Compound; Symmetry; System; Method; Remark; Substitution energy [eV]
yttrium cobalt phosphide YCo₂P₂; P4/nmm; Zn-for-Co substitution (4-fold site), site fraction 1/16; MACE-MPA-0 (machine-learned potential); -; 1.4
Bi₂Ag₂O₂SSe; P4mm; Sb-for-Bi substitution (site 2 of 2), site fraction 1/8; rVV10; -; 0.3
scandium chromium carbide Sc₂CrC₂; C2/m; vanadium-for-Cr substitution, site fraction 1/6; GGA-PBEsol; -; -0.2
beta-B₃Si; -; Sn-for-Si substitution (site 2 of 2), site fraction 1/8; PET-OMAD-S (machine-learned potential); -; 1.0
indium antimonide InSb; P3m1; As-for-In substitution, site fraction 1/18; SOGGA; -; 1.2
wurtz-stannite CdAg₂GeS₄; -; Br-for-S substitution (site 2 of 3), site fraction 1/16; SevenNet-0 (machine-learned potential); -; -0.3
wurtzite ZnTe; -; Ni-for-Zn substitution, site fraction 1/18; MACE-MPA-0 (machine-learned potential); -; 1.4
wadsleyite-type Zn₂SiO₄; -; As-for-O substitution (site 1 of 4), site fraction 1/16; HSE; -; 7.5
hafnium cobalt germanide HfCo₄Ge₆; I4̄2m; Zn-for-Ge substitution (site 1 of 2), site fraction 1/18; HSE; -; -0.1
uranium cobalt germanide UCo₂Ge₂; I4/mmm; Mn-for-Co substitution, site fraction 1/10; GGA-PBEsol; doubtful; 0.3
γ-TeO₂; -; Ti-for-Te substitution, site fraction 1/8; GGA-PBEsol; doubtful: it relaxed to a cell whose proportions differ from the given one's by over 8%; -5.2
MgHfCu4; F-43m; Pt substituting for Cu, 1 in 16; DFT-LDA; doubtful: it includes the strain energy of another functional's geometry; -1.4